First-principles data

At the r2SCAN+rVV10 level, BiCu4O3 (space group P21/c, monoclinic) shows a density of 8.06 g/cm³, an energy above competing phases of 82 meV/atom and a cohesive energy of 4.10 eV/atom.